Computed values

When orthorhombic Ba5P9 (Fdd2) is calculated with r2SCAN+rVV10, the heat of formation is -1.06 eV/atom.
We ran DFT (r2SCAN) on orthorhombic Eu4MgC3P2 (Pnma) and found that its theoretical density is 6.17 g/cm³, its energy relative to competing phases is 50 meV/atom, its cohesive energy per atom is 4.73 eV/atom and its electronic DOS g(E_F) is 0.21 per eV per atom.
We ran a hydrogen-like model (on r2SCAN+rVV10's band mass) on a C-on-N substitution (CN) in rhombohedral WSi2N4 (R3m) (remark: a hydrogen-like estimate) and found that its depth of the defect's deepest level from the nearer band edge is 0.18 eV and its acceptor transition level of the dopant relative to the valence-band maximum is 0.18 eV.
We ran DFT (r2SCAN) on hexagonal Fe4GaTe (P-62m) and found that its maximum magnetic moment on an individual atom is 2.74 μB, its saturation magnetization is 1.20 T, its magnitude of the spin polarisation P at the Fermi energy is 38 % and its E(lowest non-FM order) − E(FM) is 14 meV per magnetic atom.
When monoclinic CoOsGe2 (P21) is calculated with DFT (r2SCAN), the average volume per atom is 13.6 A^3/atom.
We ran hybrid DFT (HSE06) on monoclinic Sr2SiAs2TeO12 (C2/m) and found that its heat of formation is -1.98 eV/atom.
When rhombohedral La2Ni3 (R-3m) is calculated with DFT (r2SCAN), the theoretical density is 6.64 g/cm³, the energy relative to competing phases is 73 meV/atom, the cohesive energy per atom is 4.56 eV/atom and the electronic DOS g(E_F) is 0.79 per eV per atom.
When a triclinic Fe2Cr4O15(10-1) slab (P1) is calculated with r2SCAN+U+rVV10, the γ_surf is 0.31 J/m².
We ran hybrid DFT (HSE06) on hexagonal KNbO2 (P63/mmc) and found that its theoretical band gap is 2.10 eV.
When tetragonal Li2CuSbS4 (I-42m) is calculated with a learned potential, on slabs that it relaxed and DFT didn't, the area-weighted surface energy of the Wulff shape (MLIP-relaxed slabs, no DFT relaxation) is 0.48 J/m², the relative area of the predominant {hkl} family on the equilibrium crystal shape (ECS), from MLIP-optimized slabs without DFT reoptimization is 61 %, the equilibrium morphology flatness from MLFF-optimised slabs without DFT re-optimisation is 1, the elongation of the Wulff construction from slabs optimized with a machine learning interatomic potential but not with DFT is 1.21 and the Wulff shape sphericity (MLIP-relaxed slabs, no DFT relaxation) is 0.92.
When a hexagonal SrPt3Al2(30-31) slab (P6/mmm) is calculated with DFT (r2SCAN), the work function φ is 3.85 eV.
We ran DFT (r2SCAN) on monoclinic AgSi2H2Br (P21/m) and found that its average volume per atom is 20.3 A^3/atom.
We ran DFT (r2SCAN) on orthorhombic HgSnSCl2 (Cmcm) and found that its total magnetic moment per atom is 0.00 Bohr magnetons per atom.
We ran DFT (r2SCAN) on hexagonal NaNb3N4 (P63/mmc) and found that its theoretical density is 6.56 g/cm³, its cohesive energy per atom is 6.00 eV/atom and its electronic DOS g(E_F) is 0.241 per eV per atom.
We ran r2SCAN+U on the (100) surface of Mn2Sc3AlO8 (P4332) and found that its IP is 4.81 eV.
When orthorhombic KNpO4 (Cmmm) is calculated with DFT (r2SCAN), the theoretical band gap is 1.36 eV.